DFT results

According to RPBE//rev-vdW-DF2, the surface reaction HCOOH_ads → HCOO_ads + H_ads on Mo(321) with 5.4 × 10¹⁴ cm⁻² of preadsorbed I (slab area 1.11 × 10⁻¹⁴ cm² per cell) (remark: the layer rearranges into a higher form than its reference, and a lower one may exist; the reactant is unbound in this method, so this means little) has a barrier height from the adsorbed reactant to the transition state of 0.09 eV.

According to harmonic transition-state theory on RPBE//rev-vdW-DF2, the reaction Cu(acac)2* → Cu(acac)* + acac* on Al/Cu-terminated θ-CuAl2(101) (acac: acetylacetonate) (remark: it probably has a faster way to split; no saddle was found on the path; further bonds break past the saddle) has a base-10 logarithm of the forward reaction rate constant in s⁻¹ at 200 °C of 13.0, a base-10 logarithm of the forward reaction rate constant in s⁻¹ at 300 °C of 13.1, a base-10 logarithm of the forward reaction rate constant in s⁻¹ at 400 °C of 13.1, a log10 of the backward rate constant in site⁻¹ s⁻¹ at 300 °C and unit coverages of 6.1 and a base-10 logarithm of the reactive sticking coefficient at 300 °C of 0.0.

According to r2SCAN+rVV10, CdI2-type ZnBr2 antiparallel bilayer on the sliding pathway from AbC AcB to AbC BaC (registry given bottom first, anions in caps) has a lattice parameter fixed to that of the isolated monolayer of 3.724 Å.

At the RPBE//r2SCAN+rVV10 level, the reaction O-TiBr3* + H2O → O-TiBr2(OH)* + HBr (co-reactant's ligand exchange; following O-H* + TiBr4 → O-TiBr3* + HBr; the grafted Ti is bonded to one O of the surface) on α-cristobalite SiO2(101) with 4.9 single silanols per nm² (1.63 nm² cell) (remark: not checked against measurements) shows an adsorption energy E_ads of the reactant (negative = exothermic) of -0.31 eV, a net energy change from isolated reactants to isolated products of 0.11 eV, an energy change on going from infinitely separated reactants to surface-bound products, before any desorb of 0.13 eV and a desorption energy E_des of the gaseous product of -0.02 eV.